MACE-MPA-0 (machine-learned potential) gives YSc<sub>2</sub>Cu<sub>3</sub>O<sub>6</sub> in C2/m a bulk modulus of 124 GPa.

hybrid DFT (HSE06) gives MgZnIn in F-43m a bulk modulus of 47 GPa.

DFT (PBEsol) gives BaLa<sub>2</sub>YRu in P4/mmm a bulk modulus of 41 GPa.

DFT (PBEsol) gives Lu<sub>3</sub>Si<sub>2</sub>N<sub>3</sub>O<sub>4</sub> in I-4m2 a bulk modulus of 233 GPa.

CAM-B3LYP predicts that Li<sub>2</sub>MgThTe<sub>4</sub> in P2/m has a bulk modulus of 32 GPa.

DFT (PBEsol) predicts that MgInGa<sub>4</sub>O<sub>8</sub> in F-43m has a bulk modulus of 168 GPa.

PET-MAD-S 1.6+D3(BJ) (machine-learned potential) gives SrMgS2O8 in R-3 a bulk modulus of 69 GPa.

optPBE-vdW predicts that Ti<sub>3</sub>Ge in Pm-3m has a bulk modulus of 122 GPa.

DFT (PBEsol) gives MgZn<sub>5</sub>S<sub>4</sub>Te<sub>2</sub> in Cm a bulk modulus of 62 GPa.

PET-OMAD-S (machine-learned potential) gives Cd<sub>7</sub>S<sub>2</sub>Se<sub>2</sub>Te<sub>3</sub> in C2/m a bulk modulus of 60 GPa.

PET-OMat-S (machine-learned potential) predicts that Mo<sub>2</sub>PtCu in Pmm2 has a bulk modulus of 232 GPa.

DFT (PBEsol) gives Fe6Co3Ni in Amm2 a bulk modulus of 211 GPa.

DFT (PBEsol) gives Mn2SnTe4 in Cmmm (remark: not the ground state) a bulk modulus of 45 GPa.

DFT (PBEsol) gives Cd<sub>3</sub>Mn<sub>3</sub>S<sub>2</sub>Se<sub>4</sub> in P-3m1 (remark: not the ground state) a bulk modulus of 61 GPa.

hybrid DFT (HSE06) predicts that NaHHfF<sub>6</sub> in P1 has a bulk modulus of 12 GPa.

DFT (PBEsol) predicts that SrN<sub>3</sub>F in P2<sub>1</sub>/m has a bulk modulus of 34 GPa.

DFT (PBEsol) predicts that Na3NbS2Se2 in Fmm2 has a bulk modulus of 23 GPa.

PET-OMat-S (machine-learned potential) predicts that LiTlS in P3m1 has a bulk modulus of 15 GPa.

DFT (PBEsol) gives RbCu4P3 in R-3m a bulk modulus of 70 GPa.

hybrid DFT (HSE06) predicts that BaSrLaCa3 in I4/mmm has a bulk modulus of 15 GPa.

DFT (PBEsol) gives TaNbCu3Ru3 in P4mm a bulk modulus of 220 GPa.

PET-OMat-S (machine-learned potential) predicts that Lu<sub>4</sub>PAsBi<sub>2</sub> in P2/m has a bulk modulus of 70 GPa.

PET-MAD-S 1.6 (machine-learned potential) predicts that Zr<sub>2</sub>TaIr in P4<sub>2</sub>/mmc has a bulk modulus of 141 GPa.

hybrid DFT (HSE06) gives La2ScAg in P4mm a bulk modulus of 37 GPa.

PET-MAD-S 1.6 (machine-learned potential) gives CuGe<sub>2</sub>As<sub>3</sub> in Imm2 a bulk modulus of 66 GPa.

PET-OMAD-S (machine-learned potential) gives VHfTaC<sub>3</sub> in Imm2 a bulk modulus of 261 GPa.

SevenNet-l3i5 (machine-learned potential) gives In<sub>2</sub>GaAl<sub>3</sub>Sb<sub>6</sub> in P31m a bulk modulus of 42 GPa.

hybrid DFT (HSE06) gives YLuSbTe in C2/m a bulk modulus of 65 GPa.

DFT (PBEsol) gives SrBaNI in P-3m1 a bulk modulus of 43 GPa.

SevenNet-l3i5 (machine-learned potential) predicts that CdTl<sub>4</sub>Sb<sub>4</sub>Se in R3m has a bulk modulus of 34 GPa.

DFT (PBEsol) gives Zr4C2SbS in P-6m2 a bulk modulus of 162 GPa.

DFT (PBEsol) gives SrPbS<sub>2</sub> in P4/mmm a bulk modulus of 57 GPa.